With r2SCAN+rVV10//rev-vdW-DF2, we obtain for the CH3N(CH2)CH2* + O* → CH3N(CH)CH2* + OH* step on the (110) surface of Mo (remark: the same calculation in rev-vdW-DF2 missed its lab check) a reaction barrier referenced to the separately adsorbed reactants of 1.38 eV. With RPBE//rev-vdW-DF2, we obtain for the reaction Ru(MeCp)2* + O* → Ru(MeCp)* + cyclo[C(CH3)(O)CHCHCHCH]* on Ru(0001) (remark: only an estimate, as no saddle converged) a reaction barrier referenced to the separately adsorbed reactants of 0.53 eV.